Q: What does r2SCAN give for orthorhombic Co₂Sn₂Ge (space group Pmma)?
A: The magnetic moment per atom is 0.00 μ_B/atom.

Task: estimate the r2SCAN result for tetragonal Sc₂FeCo (space group I4/mmm) (remark: the magnetic order is undecided).
Answer: magnetic moment per atom 0.41 μ_B/atom

Q: What does r²SCAN+rVV10 give for monoclinic OsSe₆ (space group C2/m)?
A: The magnetic moment per atom is 0.00 μ_B/atom.

Task: estimate the r2SCAN result for rhombohedral Ti₆MnGe (space group R3̄m).
Answer: magnetic moment per atom 0.00 μ_B/atom

Q: What does r²SCAN+rVV10 give for KYO2 (space group R-3m)?
A: The magnetic moment per atom is 0.00 μ_B/atom.

Task: estimate the r2SCAN result for orthorhombic Rb₂K₂ZrPo₄ (space group Pmmn).
Answer: magnetic moment per atom 0.00 μ_B/atom

Q: What does r²SCAN+rVV10 give for triclinic GaSnTaS₅ (space group P1̄)?
A: The magnetic moment per atom is 0.00 μ_B/atom.

Q: What does r²SCAN+U give for trigonal NiHf₂O₆ (space group P321)?
A: The magnetic moment per atom is 0.00 μ_B/atom.

Q: What does r²SCAN+rVV10 give for Cu3WSe5 (space group P-421m)?
A: The magnetic moment per atom is 0.00 μ_B/atom.

Task: estimate the r²SCAN+rVV10 result for hexagonal MoN₂ (space group P6₃/mmc).
Answer: magnetic moment per atom 0.00 μ_B/atom

Task: estimate the r2SCAN result for rhombohedral NbV₂C₂ (space group R3̄m).
Answer: magnetic moment per atom 0.00 μ_B/atom

Task: estimate the r2SCAN result for orthorhombic HfAl₃Si (space group Immm).
Answer: magnetic moment per atom 0.00 μ_B/atom

Q: What does HSE06 give for rhombohedral Ni₆MnFe₂Si₃O₁₆ (space group R3m) (remark: the magnetic order is undecided)?
A: The magnetic moment per atom is 0.61 μ_B/atom.

Task: estimate the r²SCAN+rVV10 result for tetragonal Fe₂Ni₂PdAs₄ (space group P4/mmm) (remark: the magnetic order is undecided).
Answer: magnetic moment per atom 0.57 μ_B/atom

Task: estimate the r²SCAN+rVV10 result for trigonal CoGa₂Se₃ (space group P3̄m1).
Answer: magnetic moment per atom 0.12 μ_B/atom

Task: estimate the HSE06 result for monoclinic ordered Cs₀.₂₅Na₁.₇₅S₅ (space group Pm).
Answer: magnetic moment per atom 0.00 μ_B/atom

Task: estimate the r²SCAN+U result for CuTaF6 (space group R-3).
Answer: magnetic moment per atom 0.00 μ_B/atom

Task: estimate the r²SCAN+U result for CuFeSc2O6 (space group C2/m).
Answer: magnetic moment per atom 0.00 μ_B/atom

Q: What does r²SCAN+U give for BaCr2TiO6 (space group Cmcm)?
A: The magnetic moment per atom is 0.00 μ_B/atom.

Q: What does r2SCAN give for hexagonal La₃Ru₇ (space group P6̄m2) (remark: the magnetic order is undecided)?
A: The magnetic moment per atom is 0.14 μ_B/atom.

Q: What does r2SCAN give for hexagonal CoS (space group P6₃mc)?
A: The magnetic moment per atom is 0.00 μ_B/atom.

Q: What does r2SCAN give for tetragonal Hf₂Ga₂N (space group P4/nmm)?
A: The magnetic moment per atom is 0.00 μ_B/atom.

Q: What does r2SCAN give for Si3B4 (space group C2/m)?
A: The magnetic moment per atom is 0.00 μ_B/atom.

Q: What does r2SCAN give for rhombohedral Ba₃Sr₄Gd₃Y₃PtTe₁₂ (space group R3) (remark: the magnetic order is undecided)?
A: The magnetic moment per atom is 0.27 μ_B/atom.